## silicon dangling bond back-bonded to three carbon atoms near the interface of SiO2 with the (11-20) face of 4H-SiC, 0.8 Å into the 4H-SiC from interface 2, total charge +1, reaction: Si-H → bare Si + H in a nearby bond
r²SCAN results
remark: one path at one site in one model; only H's modes are counted, with one too many at the saddle; the same calculation in HSE06 missed its lab check
ΔZPE of the forward barrier for H: 0.019 eV
ZPE correction to E_a,fwd with D in place of H: 0.014 eV
ΔE_ZPE,rev (H): 0.001 eV
zero-point energy correction to the reverse barrier for deuterium: 0.001 eV
change in reaction energy due to zero-point energy, for hydrogen: 0.018 eV
reaction ZPE change, products minus reactants, with D: 0.013 eV

## an O vacancy near the interface of amorphous SiO2 on amorphous InGaZnO4 (model 2), 2.1 Å into the amorphous InGaZnO4 from interface 2, total charge +2, reaction: H in the O vacancy + H on a nearby anion → the vacancy + H2
r²SCAN results
remark: one path at one site in one model; only H's modes are counted; not checked against measurements
ΔZPE of the forward barrier for H: -0.089 eV
ZPE correction to E_a,fwd with D in place of H: -0.063 eV
ΔE_ZPE,rev (H): -0.026 eV
zero-point energy correction to the reverse barrier for deuterium: -0.018 eV
change in reaction energy due to zero-point energy, for hydrogen: -0.063 eV
reaction ZPE change, products minus reactants, with D: -0.044 eV

## a Si dangling bond (backed by two Si and one O) near the interface of HfO2/SiO2 on Si(001), 0.5 Å into the Si from interface 4, the lower (001) face of Si against SiO2, total charge 0, reaction: Si-H + HCl → Si-Cl + H2
r²SCAN results
remark: one path at one site in one model; only H's modes are counted, with one too many at the saddle; not checked against measurements
ΔZPE of the forward barrier for H: -0.070 eV
ZPE correction to E_a,fwd with D in place of H: -0.049 eV
ΔE_ZPE,rev (H): -0.019 eV
zero-point energy correction to the reverse barrier for deuterium: -0.013 eV
change in reaction energy due to zero-point energy, for hydrogen: -0.051 eV
reaction ZPE change, products minus reactants, with D: -0.036 eV

## a regular O atom near the interface of amorphous HfO2 on amorphous In3GaZn2O8, 6.6 Å into the amorphous In3GaZn2O8 from interface 2, total charge +1, reaction: O-H → H on another O, sought towards the channel's middle
r²SCAN results
remark: one path at one site in one model; may include a change elsewhere in the stack; only H's modes are counted; not checked against measurements
ΔZPE of the forward barrier for H: -0.125 eV
ZPE correction to E_a,fwd with D in place of H: -0.089 eV
ΔE_ZPE,rev (H): -0.139 eV
zero-point energy correction to the reverse barrier for deuterium: -0.098 eV
change in reaction energy due to zero-point energy, for hydrogen: 0.014 eV
reaction ZPE change, products minus reactants, with D: 0.010 eV

## a Si dangling bond (backed by two O and one Si) near the interface of SiO2 on Si0.75Ge0.25(110) strained to Si, 1.4 Å into the amorphous SiO2 from interface 1, total charge 0, reaction: Si• + HF → Si-F + H
r²SCAN results
remark: one path at one site in one model; only H's modes are counted, with one too many at the saddle; not checked against measurements
ΔZPE of the forward barrier for H: -0.106 eV
ZPE correction to E_a,fwd with D in place of H: -0.075 eV
ΔE_ZPE,rev (H): 0.096 eV
zero-point energy correction to the reverse barrier for deuterium: 0.068 eV
change in reaction energy due to zero-point energy, for hydrogen: -0.202 eV
reaction ZPE change, products minus reactants, with D: -0.143 eV